Calculated properties

[PBEsol on HSE06 geometries] w-aluminum nitride, defect pair of a substitutional Y impurity at the Al site and a substitutional Zr impurity at the Al site, charge -1, spin 1, about Cs symmetry, nucleus: Al with 4 N at 1.86 to 1.89 Å, 2.91 Å from the atom with the most spin, mean of 2 alike (remark: sensitive to the k-mesh; the isotropic part lacks core polarization): isotropic ²⁷Al HFCC = 5.31 MHz, b(²⁷Al) = (A_∥ − A_iso)/2 = 0.96 MHz